Computed values

| Crystal | System | Theory | Remark | Surface reaction barrier from the adsorbed reactant, E_act [eV] | TS energy vs. separated reactants [eV] | E_a,rev (from adsorbed products) [eV] | ΔE‡_overall, largest rise from any state to a subsequent one, desorption step included [eV] |
|---|---|---|---|---|---|---|---|
| silanol-terminated SiO2(101) in the α-cristobalite structure, α_OH = 4.9 OH/nm² (single silanols only) | reaction O-Ni(acac)* + H2S → O-Ni(SH)* + Hacac (co-reactant's ligand exchange; following O-H* + Ni(acac)2 → O-Ni(acac)* + Hacac; the grafted Ni is bonded to one O and one OH of the surface), A = 1.63 nm² per surface cell | HSE06-D3(BJ)//r2SCAN+rVV10 | r2SCAN+rVV10 missed its lab check on barriers | 0.40 | -0.13 | 0.16 | 1.33 |